When Ag3FO4S [P-43m, cubic] is calculated with GGA-PBEsol, the calculated smallest direct gap is 1.661 eV. When Li2Cd2PSb [R3m] is calculated with HSE, the calculated smallest direct gap is 0.398 eV.